Calculated properties

[PET-OMat-S (machine-learned potential)] In3Al2BP3Sb3 (P31m, trigonal): bulk modulus = 58 GPa
[PET-OMat-S+D3(BJ) (machine-learned potential)] Al4SbAs2P (P-42m, tetragonal): formation energy = -0.3 eV per atom
[r2SCAN] NaCl-type HfC(0 0 1) slab, 13.9 Å film: calculated band gap = 0.0 eV
[r2SCAN] Cd3HgS3Se (P3m1, trigonal), neutral cadmium vacancy (site 1 of 3), 32-atom cell, from the pure elements: formation energy = 4.2 eV
[PBE] GaAl4Sb5 (R3m, rhombohedral): formation energy = -0.2 eV per atom
[PBE+D3(BJ)] WMo3S2Se6 (P3m1, trigonal), neutral native selenium interstitial, 36-atom cell: calculated gap between filled and empty levels = 0.163 eV
[MACE-MPA-0 (machine-learned potential)] HgBa2CuO4 (P4/mmm, tetragonal), neutral mercury vacancy, 32-atom cell, from the pure elements: formation energy = 1.3 eV
[PBE] PdCo2(10-10) slab (P-3m1, trigonal), 11.4 Å film: density of states within about 0.2 eV of the Fermi level = 1.093 states/eV per atom, spin polarisation near the Fermi level = -74.26 %, largest spin moment on one atom = 1.963 μB
[PBEsol] A7 Sb, neutral interstitial boron atom, 32-atom cell, from the pure elements: formation energy = 2.7 eV
[SevenNet-0+D3(BJ) (machine-learned potential)] Janus SnSSe (P3m1, trigonal), two-dimensional crystal, 1 layer: cleavage energy = 0.3 J/m²
[vdW-DF-cx] cubic ZrN: density of states within about 0.4 eV of the Fermi level = 0.308 states/eV per atom
[PBEsol] α-Ga2O3(0001) slab (R-3c, rhombohedral), 11.2 Å film: calculated band gap = 2.8 eV [experiment: bulk Ga2O3 (α, corundum, R-3c): band gap = 5.1 eV]
[PBE] NbMoAs4(1 0 0) slab (C2/m, monoclinic), 12.6 Å film: mean distance to the nearest neighbour = 2.712 Å, distance between the film's outermost nuclei = 11.36 Å, shortest distance between two atoms = 2.663 Å
[HSE06@PBE] SnGe3Si12 (P1), neutral Ge-on-Si antisite (site 5 of 12), 32-atom cell: calculated widest gap near the Fermi level = 0.850 eV, calculated gap between filled and empty levels = 0.850 eV
[PBE+D3] BiSbI6 (R3, rhombohedral), two-dimensional crystal, 2 layers: mean electron effective mass = 0.35 electron masses
[LDA] CdHgZn2S4 (Pm, monoclinic): mean electron effective mass = 0.09 electron masses
[PBE] Ba2Sn (Pnma): calculated band gap = 0.0 eV
[PBEsol] HfGeO4 (I41/a), Sb substituting for Ge, 1 in 4: lattice constant a = 4.932 Å, lattice constant c = 10.46 Å, mean distance from the doped site to its 4 nearest neighbours = 2.006 Å, change in volume per atom = 3.885 %
[PBEsol] LiNbO3 (C2/m, monoclinic): lattice constant a = 5.022 Å, lattice constant b = 9.615 Å, lattice constant c = 5.036 Å
[PBE] HfZr(11-20) slab (P-6m2, hexagonal), 6.4 Å film: surface energy = 1.8 J/m²
[HSE06@PBE] AlBNAs(11-20) slab (R3m, rhombohedral), 6.5 Å film: calculated band gap = 2.0 eV
[PBE] Sn2AsP (P4/mmm, tetragonal): density = 6.138 g/cm³, mean distance to the nearest neighbour = 2.852 Å, mean distance from P to its 6 nearest neighbours = 2.853 Å, mean distance from As to its 6 nearest neighbours = 2.853 Å
[HSE06@PBE] InGa2P3 (Imm2), (010) surface, 11.8 Å film: calculated band gap = 1.5 eV
[AM05] In2AlP2Sb (Imm2), neutral In-on-Al antisite, 30-atom cell, from the pure elements (remark: doubtful: it includes the strain energy of another functional's geometry): formation energy = 0.3 eV
[LDA] TaMo3S6Te2 (P-6m2, hexagonal), tellurium-site antimony, 1 in 6: density of states within about 0.4 eV of the Fermi level = 0.282 states/eV per atom
[SevenNet-l3i5 (machine-learned potential)] MgTa2O6 (Pmn21), N substituting for O (site 4 of 4), 1 in 24: substitution energy = 4.9 eV
[r2SCAN] Cu2Sb-type MnAlGe (P4/nmm, tetragonal), neutral manganese-on-aluminum antisite, 24-atom cell: density of states within about 0.4 eV of the Fermi level = 0.378 states/eV per atom, spin polarisation near the Fermi level = 13.73 %, net spin moment of the cell = 21.5 μB, largest spin moment on one atom = 3.774 μB
[PBE] CuPt-ordered Ga2AsSb(11-20) slab (R3m, rhombohedral), 6.4 Å film: calculated band gap = 0.2 eV [experiment: bulk GaAs0.5Sb0.5 (alloy, F-43m): band gap = 0.81 eV]
[PBE+D3(BJ)] TaNbWSe4S2 (Cm, monoclinic), two-dimensional crystal, 1 layer: cleavage energy = 0.6 J/m²
[TPSS] B1 AgCl (remark: doubtful: it includes the strain energy of another functional's geometry): formation energy = -0.4 eV per atom [experiment: formation enthalpy = -127.07 kJ/mol (chlorargyrite, 298.15 K)]
[rev-vdW-DF2] graphite (C) (P6_3/mmc, hexagonal): lattice constant a = 2.468 Å, lattice constant c = 6.596 Å, density = 2.292 g/cm³, mean distance to the nearest neighbour = 1.425 Å, mean spacing of the layers = 3.298 Å [experiment: a = 2.461, c = 6.703 Å (graphite), density = 2.25 g/cm³ (graphite, fibre)]
[revTPSS] BaSrF4(11-20) slab (R-3m, rhombohedral), 6.4 Å film: calculated band gap = 5.4 eV